Calculated properties

Within DFT (PBEsol), MgO6SnTe [P312, No. 149] (remark: without LO-TO splitting) is found to have a highest phonon wavenumber at q = 0 (without LO–TO splitting) of 654 1/cm. Within DFT (r2SCAN), Mg2CdZn2Se5 [R3m] is found to have a unit cell dimension a of 4.144 angstrom, a c-axis lattice parameter of 51.05 angstrom, a D_calc of 4.505 g/cm³, an average nearest-neighbor distance ⟨dNN⟩ of 2.514 angstrom, a shortest Se nearest-neighbour distance of 2.449 angstrom and a d_max from Se to its first coordination shell of 2.641 angstrom.